{"formula": "indium gallium oxide (amorphous, 1 In per 1 Ga)", "case": "O atom (bonded to 1 In and 2 Ga; 2.52 Å from the defect) at an O vacancy (charge +2; the missing O was bonded to 1 In and 2 Ga; nearest metals Ga at 2.2 Å, Ga at 2.3 Å, In at 2.5 Å, Ga at 2.8 Å and Ga at 3.6 Å)", "xc": "DFT-r2SCAN", "remark": "not checked against measurements; a learned potential made the glass; without the cell's charged background, about 0.2 eV higher per unit of positive charge; with the core hole its sign may differ", "O 1s binding energy shift without final-state effects, relative to the O average in the defect-free film [eV]": 0.62, "initial-state ΔBE(O 1s) vs. the same atom without the defect [eV]": 0.43}